First-principles data

At the r2SCAN level, the (10-10) surface of Cs2PbCl6 (space group P-3m1) (12.6 Å film) shows a surface formation energy of 0.12 J m⁻².

According to rev-vdW-DF2, Pd8GaTe2 (space group P-1) has an average DOS within approximately ±0.4 eV of the Fermi level of 0.433 states/eV per atom.

At the r2SCAN+D3(BJ) level, SnInSe<sub>3</sub> (space group #162) shows a volume per atom of 27.8 Å3/atom.

According to optB88-vdW, B at the C position (site 2 of 2) in AuTa<sub>4</sub>C<sub>3</sub> (space group #194) (B doping level: 16.7%) has an average DOS within approximately ±0.4 eV of the Fermi level of 0.408 states/eV per atom.

At the r2SCAN level, SrZn5 (space group P6/mmm) shows an average DOS within approximately ±0.4 eV of the Fermi level of 0.361 states/eV per atom.

According to optB86b-vdW, CdMn<sub>3</sub>Ge<sub>2</sub> (space group #191) has a calculated bandgap energy of 0.00 eV.

At the HSE06 level, Sn at the Rh position in RhNb<sub>3</sub> (space group #223) (1 in every 8 substituted) shows an average DOS within approximately ±0.4 eV of the Fermi level of 0.616 states/eV per atom.

According to LDA, the (10-10) facet of Cu<sub>5</sub>Si (pentacopper silicide) (space group #189) (3.8 Å thick) has an average DOS within approximately ±0.2 eV of the Fermi level of 0.344 states/eV per atom.

According to r2SCAN, neutral Ru on the Nb site in PtFeRuNb (space group #47) (cell size N<sub>atoms</sub> = 32) has an average nearest-neighbor outward relaxation at the defect site of -0.035 Å and a maximum displacement of a host atom from its unrelaxed position of 0.084 Å.

According to PBEsol, Zn<sub>3</sub>Se<sub>2</sub>Te (space group #157) has an E<sub>f</sub> of -0.56 eV atom⁻¹.

According to r2SCAN+rVV10, Sn<sub>4</sub>NiPd(010) (space group #14) (3.5 Å thick) (remark: doubtful: it includes the strain energy of another functional's geometry) has a surface formation energy of 0.95 J m⁻².

At the r2SCAN level, Ru<sub>3</sub>Cr(100) (space group #44) (8.0 Å thick) (remark: doubtful: a missing or small moment may come from starting with too little spin, or none) shows an electron work function of 4.27 eV.

According to r2SCAN, Nb<sub>2</sub>SnBaO<sub>8</sub> (space group #12) has a volume per atom of 17.3 Å3/atom.

According to PET-MAD-S 1.6 (machine-learned potential), ordered CdS<sub>0.2</sub>Se<sub>0.8</sub> (space group #119) has a lowest ω<sub>opt</sub>(Γ) (< 0 if imaginary) of 34.69 cm-1.

At the SCAN level, lacunar spinel GaTi<sub>4</sub>S<sub>8</sub> shows an average DOS within approximately ±0.4 eV of the Fermi level of 0.637 states/eV per atom.

According to r2SCAN, C at the O position (3-fold site) in fergusonite gadolinium niobate (1 in every 16 substituted) (remark: doubtful: it includes the strain energy of another functional's geometry) has a ΔE<sub>sub</sub> of 8.76 eV.

According to LDA, RhBa<sub>2</sub>(11-20) (space group #164) (11.1 Å thick) has an average DOS within approximately ±0.2 eV of the Fermi level of 0.740 states/eV per atom.

At the r2SCAN level, Cr<sub>2</sub>WTiN<sub>2</sub> (space group #99) shows an average DOS within approximately ±0.2 eV of the Fermi level of 0.412 states/eV per atom.

At the PBEsol level, CoBaSeSO<sub>8</sub> (space group #8) shows a maximum local spin moment of 2.563 Bohr magnetons.

According to HSE06+D3(BJ), Al at the Mo position in Mo<sub>2</sub>WTaSe<sub>8</sub> (space group #44) (1 in every 4 substituted) (remark: doubtful: the cells may differ in a second way, such as a distortion that only some of them made, so their differences needn't come from the stated change) has an average DOS within approximately ±0.4 eV of the Fermi level of 0.333 states/eV per atom.

At the PBEsol level, In at the Si position in Al<sub>2</sub>Fe<sub>5</sub>Si (space group #69) (1 in every 4 substituted) shows an a of 5.617 Å, a lattice parameter b of 5.618 Å, a lattice parameter c of 11.28 Å, an average distance from the impurity site to the 8 nearest atoms of 2.498 Å and an atomic volume change ΔΩ/Ω<sub>0</sub> of 2.799 %.

At the r2SCAN+rVV10 level, Sn<sub>2</sub>Pb<sub>3</sub>SeTe<sub>4</sub> (space group #44) shows a volume per atom of 32.2 Å3/atom.

According to HSE06, AgRhSr<sub>4</sub>(010) (space group #15) (14.4 Å thick) has an electron work function of 2.60 eV.

According to r2SCAN, Cl at the S position in Al<sub>2</sub>SSe<sub>2</sub> (space group #109) (1 in every 6 substituted) (remark: doubtful) has a net spin magnetization integrated over the cell of 0.333 Bohr magnetons and a maximum local spin moment of 0.054 Bohr magnetons.

According to r2SCAN, a neutral Fe vacancy (next to 4 Fe and 4 Mn) in MnFe3Co (space group I4mm) (25-atom cell) (remark: doubtful: the cells may be in different spin or electronic states, so their differences needn't come from the stated change) has an average DOS within approximately ±0.4 eV of the Fermi level of 0.710 states/eV per atom, a spin polarization around the Fermi energy of 18.25 %, a net spin magnetization integrated over the cell of 54.01 Bohr magnetons and a maximum local spin moment of 2.875 Bohr magnetons.

At the optB86b-vdW level, Ga<sub>4</sub>BP<sub>5</sub>(11-20) (space group #160) (7.4 Å thick) shows an ionisation energy of 5.50 eV.

According to r2SCAN, GaFe<sub>5</sub>Ti<sub>4</sub>(101) (space group #123) (11.4 Å thick) (remark: doubtful) has an average distance from each atom to its closest neighbor of 2.504 Å, a slab thickness between the outermost nuclei of 11.16 Å and a shortest interatomic distance d<sub>min</sub> of 2.421 Å.

According to MS-B86bl, Hf at the Nb position in Mo<sub>2</sub>Nb<sub>2</sub>C<sub>3</sub> (space group #12) (1 in every 8 substituted) (remark: doubtful: it includes the strain energy of another functional's geometry) has a ΔE<sub>sub</sub> of -0.91 eV.

According to r2SCAN+SOC, neutral vanadium on the Ga site (site 1 of 2) in SnGa<sub>3</sub>V<sub>12</sub> (space group #47) (32 atoms per supercell, pure elements as reference) has a ΔE<sub>f</sub> of 0.48 eV.

At the PBEsol+DMFT level, Ti at the Hf position (next to 5 Hf, 4 Rh and 4 Zr) in ordered Hf<sub>1.5</sub>Zr<sub>0.5</sub>Rh (space group #99) (1 in every 12 substituted) shows a largest paramagnetic-state d-shell local moment at long times of 0.110 Bohr magnetons and a maximum instantaneous local moment of a d shell of 1.603 Bohr magnetons.

At the GAM level, W at the Sn position in SnTa<sub>3</sub> (space group #223) (1 in every 8 substituted) shows an average DOS within approximately ±0.4 eV of the Fermi level of 0.901 states/eV per atom.

At the PBEsol level, a neutral Ge-on-Rh antisite in SrPdRhGe2 (space group P4/nmm) (30-atom cell) shows an average DOS within approximately ±0.4 eV of the Fermi level of 0.457 states/eV per atom.